First-principles data

Crystal & Symmetry & Case & Theory & Result \\
\hline
RbW$_{18}$Mo$_8$Bi$_4$ & P4/mmm & - & r²SCAN & weighted surface energy of the Wulff shape 0.63 J m-2; largest {hkl} Wulff area fraction 81 %; flatness of the minimum-surface-energy crystal shape 8.03; particle elongation (Gibbs–Wulff construction) 1; Wulff crystal sphericity 0.49; formation energy of a 5 nm nanoparticle 0.219 eV per atom \\
Co20TaSe42 & P-3 & - & r2SCAN+rVV10 & modulus of rigidity 25 GPa; Young modulus 67 GPa \\
In$_4$TiO$_8$ & R3 & (0001) facet & r²SCAN & γ$_{surf}$ 1.0 J m-2 \\
TaBe$_2$C$_2$ & P$\bar{3}$m1 & - & r²SCAN & calculated energy gap 0.0 eV \\
Y$_3$Cu$_4$Si$_4$ & Pmmn & - & r²SCAN & density 5.55 g/cm3; cohesive energy 4.86 eV per atom; density of states at the Fermi level 0.324 per eV per atom \\
Y$_4$WN$_4$ & P4/nmm & (110) facet & r²SCAN & γ$_{surf}$ 1.4 J m-2 \\
Zr$_2$FeAl$_3$ & P6$_3$/mmc & - & r²SCAN & B$_0$ 121 GPa \\
BaTiN2 & P4/nmm, no. 129 & (001)-oriented surface & r²SCAN & adsorption energy of intact NH$_3$ (r²SCAN) -0.46 eV \\
Ga7Se10 & C2 & - & r2SCAN+rVV10 & modulus of rigidity 23 GPa; Young modulus 57 GPa \\
Sc6(CN2)3N4 & R-3m & - & r²SCAN & magnetization M 0.0 Bohr magnetons per atom \\
GeSi$_2$N$_4$ & P6$_3$/m & - & HSE & calculated direct band gap 5.14 eV; calculated energy gap including spin-orbit interaction 5.01 eV \\
Hf9SbTe17 & P3m1 & - & r²SCAN & magnetization M 0.0 Bohr magnetons per atom \\